Simulation summary

Calculations on high-temperature hexagonal barium aluminate (-1.2% uniaxial strain along [0001]) with PBEsol yield a strain energy of 1.393 meV per atom and an applied uniaxial stress (σ > 0 for tension) of -2.342 GPa.
Calculations on hexagonal diamond silicon (-3.6% biaxial strain in the (11-20) plane, other dimensions held) with PET-OMat-S (machine-learned potential) yield a strain energy of 39.20 meV per atom and a half-trace of the in-plane stress tensor (compression negative) of -8.976 GPa.
Calculations on monoclinic Hf2S3Te [C2/m, monoclinic] (+2% uniaxial strain along [010], other dimensions held) with r2SCAN+D3(BJ) yield a strain energy of 3.618 meV per atom and an applied uniaxial stress (σ > 0 for tension) of 2.486 GPa.
Calculations on hexagonal titanium monosulfide [P-6m2, hexagonal] (+2.4% biaxial strain in the (11-20) plane, other dimensions held) with PET-OMAD-S (machine-learned potential) yield a strain energy of 18.15 meV per atom and a half-trace of the in-plane stress tensor (compression negative) of 8.099 GPa.
With PET-OMat-S (machine-learned potential), we obtain for tetragonal TiMo2Al2 [P4/mbm, tetragonal] (-3.6% biaxial strain in the (110) plane, other dimensions held) a strain energy of 55.17 meV per atom and a half-trace of the in-plane stress tensor (compression negative) of -16.88 GPa.
With r2SCAN, we obtain for monoclinic Rb2AgTlF6 [C2/m, monoclinic] (-2% uniaxial strain along [100]) a strain energy of 0.770 meV per atom and an applied uniaxial stress (σ > 0 for tension) of -0.573 GPa.
Calculations on cubic Pt7Ni [Fm-3m, cubic] (-3% uniaxial strain along [111], other dimensions held) with HSEsol (remark: doubtful: the cells may be in different spin or electronic states, so their differences needn't come from the stated change) yield a strain energy of -44.24 meV per atom and an applied uniaxial stress (σ > 0 for tension) of -16.78 GPa.
Calculations on Fe3CoPt4Ni4 [Pmm2] (+3.6% shear strain between [001] and [100]) with PET-OMat-S (machine-learned potential) yield a strain energy of 6.466 meV per atom and a stress in shear of 4.492 GPa.
With PBEsol, we obtain for orthorhombic SrCaY4O8 [Amm2, orthorhombic] (-2.4% biaxial strain in the (001) plane) a strain energy of 13.09 meV per atom and a half-trace of the in-plane stress tensor (compression negative) of -6.125 GPa.
Calculations on CaSb [P63/mmc] (+3% biaxial strain in the (0001) plane) with r2SCAN (remark: doubtful: the k-mesh, or the interpolation on it, may be too coarse) yield a strain energy of 14.69 meV per atom and a half-trace of the in-plane stress tensor (compression negative) of 2.036 GPa.
Calculations on monoclinic W5Te8 [C2/m, monoclinic] (+1.5% uniaxial strain along [001], other dimensions held) with PET-OMat-S (machine-learned potential) yield a strain energy of 2.000 meV per atom and an applied uniaxial stress (σ > 0 for tension) of 1.737 GPa.
With SevenNet-l3i5+D3(BJ) (machine-learned potential), we obtain for Cu2ZnGeS2Te2 [C2] (+1.2% biaxial strain in the (001) plane) a strain energy of 1.563 meV per atom and a half-trace of the in-plane stress tensor (compression negative) of 0.928 GPa.